Computed values

| Formula | Symmetry | Method | Result |
|---|---|---|---|
| AgAuF2 | R-3m | DFT-r2SCAN | Ag-4d N(EF) per eV per Ag atom 0.048; Au-5d N(EF) per eV per Au atom 0.34; F-2p N(EF) per eV per F atom 0.055 |
| monoclinic Au₂SbSe | Cm, No. 8 | DFT-r2SCAN | 4p orbital population per Se atom (occupied states) 4.5; DOS-weighted average of E − EF over occupied Se 4p states -3.28 eV |
| rhombohedral Mg₂SeS | R3̄m, No. 166 | r²SCAN with spin–orbit coupling | spin splitting of the valence band 0.00 meV; valence-band spin-splitting coefficient α 0.00 eV Å; conduction-band spin splitting 0.00 meV; spin-splitting coefficient αCB 0.00 eV Å |
| tetragonal intermetallic Cu₂Au₄Ga | I4/mmm, No. 139 | DFT-r2SCAN | lightness in the CIE L*a*b* color space 84; color coordinate a* 0.00; b* coordinate in CIELAB colour space 10; chroma in the CIE L*a*b* colour space 10 |
| monoclinic Cr₂S₃O₁₂ | P2₁/c, No. 14 | r²SCAN+U | magnetization M 0.00 μ_B/atom |
| monoclinic intermetallic V₄Fe | C2/m, No. 12 | DFT-r2SCAN | magnetization M 0.07 μ_B/atom |
| Sr5Ag2 | C2/c | DFT-r2SCAN | formation energy from the elements -0.17 eV/atom |
| orthorhombic calcium platinum oxide Ca₂PtO₄ | Imma, No. 74 | DFT-r2SCAN | calculated Eg^dir (with SOC) 1.64 eV |